[r2SCAN] As dangling bond (back-bonds to one As, one Ga and one In) near Al2O3 on In0.5Ga0.5As(001) with an As-terminated surface, 1.4 Å into the In0.5Ga0.5As from interface 2, the lower As-terminated (001) face of In0.5Ga0.5As against Al2O3, total charge 0, reaction: among the atoms of As• + H2O, a step that breaks O-H and forms As-H (remark: one path at one site in one model; a more direct path may be much lower; the reactants have a lower arrangement; not checked against measurements): forward activation energy = 0.20 eV
[r²SCAN+rVV10] silylated a-SiO2 (OSiMe3: 2.1 nm⁻², OH: 2.1 nm⁻²), etch step (*O)3Si(OH) + H2O(g) → (*O)2Si(OH)2 + *OH (H2O breaking the Si-O back bond), surface Si with pre-reaction bonds to O of 1.60, 1.61, 1.62 and 1.65 Å, of which the 1.65 Å one breaks, lateral cell area 1.45 nm² (remark: one patch of a glass that a learned potential made; one site of one small amorphous model; charges from the smooth valence density): transition-state Bader charge summed over all atoms of the incoming gas = -0.04 e, summed Bader partial charge of the atoms supplied by the gas (after reaction, before product desorption) = -0.14 e
[r²SCAN+rVV10] five-coordinate site of α-AlF3(01-12), ligand transfer F* + BBr3 → Br* + BFBr2, which hands Br to a top Al atom (originally bonded to 5 F), in-plane supercell area: 1.92 nm2 (remark: not checked against measurements; the ligand ends on another atom): reaction energy from the separated reactants to the separated products = -0.31 eV, energy of the desorbed gaseous product relative to its adsorbed state = 1.04 eV
[PBE0-D3(BJ)//ωB97X-D3(BJ)] gaseous Sb(OH)2, name: dihydroxoantimony (remark: not checked against measurements): vertical ionization energy = 7.93 eV, AIE = 7.44 eV, vertical EA = 0.73 eV, adiabatic electron affinity (AEA) = 0.99 eV, vertical detachment energy of the anion = 1.17 eV